First-principles data

Q: What does rev-vdW-DF2//r2SCAN+rVV10 give for the reaction O-H* + Hf(NMe2)4 → O-Hf(NMe2)3* + HNMe2 (Hf(NMe2)4 = tetrakis(dimethylamido)hafnium) at a full inhibitor layer of pyrrole (bound by pyrrole + OH* → C4H4N* + H2O; 3.3 per nm²), less one molecule per cell, on amorphous HfO$_{2}$ surface with an OH density of 6.7 nm⁻² (slab cell with a surface area of 1.19 nm²) (remark: not checked against measurements; one patch of a glass that a learned potential made; the top may be a constrained point on the way into the layer)?
A: The apparent barrier (transition state vs. separated reactants) is -0.74 eV and the shift of the transition-state energy by the inhibitor, inhibited less uninhibited surface, each at its best site is 0.93 eV.

Q: What does optB88-vdW//r2SCAN+rVV10 give for the reaction Ru(EtCp)2 → C14H17Ru* + H* (by C-H scission; Ru(EtCp)2 = bis(ethylcyclopentadienyl)ruthenium) at a full inhibitor layer of 3-hexyne (bound by hexyne → C6H9* + ½ H2; 3.4 per nm²), less one molecule per cell, on bare W(110) (1.48 nm² cell) (remark: not checked against measurements)?
A: The apparent barrier (transition state vs. separated reactants) is 0.13 eV, the E$_{a}$ from the adsorbed state is 1.20 eV, the shift of the transition-state energy by the inhibitor, inhibited less uninhibited surface, each at its best site is 3.25 eV and the reaction energy from the separated reactants to the adsorbed products is -1.14 eV.

Q: What does optB88-vdW//r2SCAN+rVV10 give for the reaction N-[C3H7Cl2Si]* + MoO2Cl2 → N-MoOCl2(O[C3H7Cl2Si])* at a full inhibitor layer of trichloro(propyl)silane (bound by Si(nPr)Cl3 + H* → SiC3H7Cl2* + HCl; 2.6 per nm²), less one molecule per cell, on amorphous Si3N4 with 4.3 NH2 and 4.3 NH per nm² (1.16 nm² cell) (remark: not checked against measurements; an unconfirmed saddle; its edge-sharing tetrahedra may be unusually reactive; one patch of a glass that a learned potential made; the slab has a lower form)?
A: The apparent barrier (transition state vs. separated reactants) is 1.34 eV and the E$_{a}$ from the adsorbed state is 2.05 eV.

Q: What does optB88-vdW//r2SCAN+rVV10 give for the reaction [C2H3O2]* + HfCp2Cl2 → Cl* + [C2H3O2]Hf(C5H5)2Cl* (HfCp2Cl2 = dichlorobis(cyclopentadienyl)hafnium) at a full inhibitor layer of acetic acid (bound by AcOH → C2H3O2* + ½ H2; 7.6 per nm²), less one molecule per cell, on bare Ru(0001) (1.57 nm² cell) (remark: not checked against measurements; from a constrained structure, not a true saddle)?
A: The apparent barrier (transition state vs. separated reactants) is 1.37 eV and the E$_{a}$ from the adsorbed state is 2.02 eV.

Task: estimate the rev-vdW-DF2//r2SCAN+rVV10 result for the reaction [C3H8Si]H* + RuO4 → [C3H8Si]ORuO2(OH)* at a full inhibitor layer of (dimethylamino)trimethylsilane (bound by SiMe3(NMe2) + H* → SiC3H9* + C2H7N; 2.8 per nm²) on amorphous SiO$_{2}$ surface with an OH density of 4.1 nm⁻² (slab cell with a surface area of 1.45 nm²) (remark: not checked against measurements; an unconfirmed saddle; one patch of a glass that a learned potential made; the slab has a lower form).
Answer: apparent barrier (transition state vs. separated reactants) 0.87 eV and E$_{a}$ from the adsorbed state 1.06 eV

Q: What does HSE06-D3(BJ)//r2SCAN+rVV10 give for the reaction [C6H6N]* + MoOCl4 → Cl* + [C6H6N]MoOCl3 at a full inhibitor layer of aniline (bound by aniline + OH* → C6H6N* + H2O; 4.5 per nm²), less one molecule per cell, on amorphous Al$_{2}$O$_{3}$ surface with an OH density of 7.2 nm⁻² (slab cell with a surface area of 1.11 nm²) (remark: not checked against measurements; from a constrained structure, not a true saddle; its electronic state is in doubt; one patch of a glass that a learned potential made; the slab has a lower form)?
A: The apparent barrier (transition state vs. separated reactants) is -0.77 eV and the E$_{a}$ from the adsorbed state is 0.67 eV.